1. Pd5Ag (space group Cmmm): r2SCAN unscreened intraband plasma energy 5.51 eV, smallest principal Drude plasma energy ħω_p 5.21 eV, energy of the lowest plasmon mode 7.47 eV, plasmonic quality factor −ε<sub>1</sub>/ε<sub>2</sub> at 633 nm 0.73, solar absorptance of an opaque sample 28 %, visible light transmittance of a 10 nm film 24 %
2. MgPd<sub>6</sub>Au<sub>2</sub> (space group C2/m, No. 12): r2SCAN unscreened intraband plasma energy 3.75 eV, smallest principal Drude plasma energy ħω_p 3.36 eV, plasmonic quality factor −ε<sub>1</sub>/ε<sub>2</sub> at 633 nm 0.55, solar absorptance of an opaque sample 32 %, visible light transmittance of a 10 nm film 26 %, spectral extent of optical hyperbolicity 0.00 eV